{"formula": "amorphous In-Ga oxide (In:Ga = 3:1)", "case": "In atom (bonded to 6 O at 2.12 to 2.31 Å), defect-free, quenched sample 1", "xc": "LAK on r2SCAN geometries", "remark": "such values missed their lab check, which had only other elements; a learned potential made the glass", "QCC C_Q for In-115 [MHz]": -98}
{"formula": "amorphous InGaZnO4 (cooled at 3 K/ps)", "case": "In atom (bonded to 5 O; 3.28 Å from the defect) at an O vacancy holding two H (charge +2; as one H on metal and a hydroxyl; the missing O was bonded to 3 In and 1 Zn; nearest metals In at 2.1 Å, In at 2.1 Å, In at 2.6 Å, Zn at 2.7 Å and Ga at 3.2 Å)", "xc": "r2SCAN", "remark": "such values missed their lab check, which had only other elements; a learned potential made the glass", "QCC C_Q for In-115 [MHz]": -130, "electric-field-gradient (EFG) asymmetry η": 0.35}
{"formula": "In-Zn-O in the amorphous phase (In:Zn at. ratio 1:1)", "case": "In atom (bonded to 5 O; to 4 O without the defect; 3.78 Å from the defect) at interstitial H (charge +1; as a hydroxyl; nearest metals In at 2.5 Å, In at 2.7 Å, In at 2.7 Å, Zn at 2.8 Å and Zn at 2.9 Å)", "xc": "LAK on r2SCAN geometries", "remark": "such values missed their lab check, which had only other elements; a learned potential made the glass; includes a lasting rearrangement of the glass", "QCC C_Q for In-115 [MHz]": -378}
{"formula": "a-In–Ga–Zn–O with cation ratio In:Ga:Zn = 3:1:2", "case": "In atom (bonded to 6 O at 2.05 to 2.36 Å), sample 2, generated by quenching, no defect introduced", "xc": "r2SCAN with semicore states", "remark": "such values missed their lab check, which had only other elements; a learned potential made the glass", "QCC C_Q for In-115 [MHz]": -239}